{"formula": "LuGeTe3", "sg": "P-31m", "xc": "ωB97X", "theoretical smallest direct gap [eV]": 5.454}
{"formula": "SrLaAgSeTe2", "sg": "Cmcm", "xc": "GGA-PBEsol", "hole mass (harmonic mean over directions) [m_e]": 0.496, "shear modulus (Hill average) [GPa]": 23.13, "Young's modulus (Hill average) [GPa]": 59.03, "Poisson's ratio (Hill average)": 0.276, "longitudinal speed of sound in a polycrystal [km/s]": 3.442}
{"formula": "TaRh2In", "sg": "Fm-3m", "xc": "GGA-PBEsol", "volume [Å³ per atom]": 15.9}
{"formula": "Ag2GaBS4", "sg": "I-4", "xc": "optB88-vdW", "remark": "doubtful: it includes the strain energy of another functional's geometry", "formation energy [eV per atom]": -0.50}
{"formula": "Mg2CdO3", "sg": "P-3m1", "case": "4 GPa", "xc": "r²SCAN", "change in volume [%]": -2.351}
{"formula": "Cs2NaAsBr6", "sg": "Fm-3m", "case": "at the lattice parameters of Cs2NaInBr6", "xc": "HSE", "theoretical smallest direct gap [eV]": 3.432}
{"formula": "MgAu2ZnIn", "sg": "P3m1", "xc": "GGA-PBEsol", "density of states within about 0.2 eV of the Fermi level [states/eV per atom]": 0.257}
{"formula": "Sb2SSeTe", "sg": "P21/m", "case": "+2% isotropic strain within the (010) plane", "xc": "r2SCAN+D3(BJ)", "lowest optical phonon at the zone centre (negative if imaginary) [cm⁻¹]": 31.10}
{"formula": "InGaAl2O6", "sg": "R3m", "xc": "r²SCAN", "lowest optical phonon at the zone centre (negative if imaginary) [cm⁻¹]": 100.4, "mean electronic relative permittivity": 3.585, "long-wavelength refractive index (mean over directions)": 1.893, "birefringence (extraordinary less ordinary index)": -0.038}
{"formula": "Cd2SeTe", "sg": "P-4m2", "xc": "DD-r2SCANH", "theoretical band gap [eV]": 1.62}
{"formula": "ordered Ge0.5Si0.5C", "sg": "R3m", "xc": "PBEsol0", "theoretical band gap [eV]": 1.77}
{"formula": "Zr2CoSi2", "sg": "C2/m", "case": "uniaxially strained by +1.6% along [010]", "xc": "HISS", "theoretical band gap [eV]": 0.00}